First-principles data

Crystal; Space group; Case; Method; Remark; Result
Ga1 S2 Y3(001); Immm; -; r2SCAN; -; NH3 adsorption energy ΔE_ads in the molecular state from r2SCAN -0.97 eV
Er1 Rh3 Si2; P6_3/mmc; -; r2SCAN; -; atomic volume 15.5 Å³ per atom
F2 Sn1; Pbcn; -; HSE06; -; theoretical smallest direct gap 4.01 eV
CaCdS2; R-3m; -; G0W0 with spin-orbit coupling; -; theoretical band gap 3.81 eV
Ge1 Ir1 Pt6(211); Fm-3m; -; r2SCAN; -; surface energy 1.65 J/m2
Co3Ni2BeGe3; P63/mcm; (10-10) surface; r2SCAN; -; surface energy 1.18 J/m2
N3 Sc4; R-3m; He_i; r2SCAN; in a cell of 21 atoms; "single-atom helium binding energy in the host -1.92 eV; lattice volume expansion due to a single helium interstitial 4.4 Å^3"
S4 V3(001); C2/m; -; r2SCAN; on the first side of (001), next to V; "kinetic barrier to dissociative adsorption of N2 gas with the r2SCAN meta-GGA 0.91 eV; r²SCAN co-adsorption energy of adjacent N2 fragments -1.56 eV"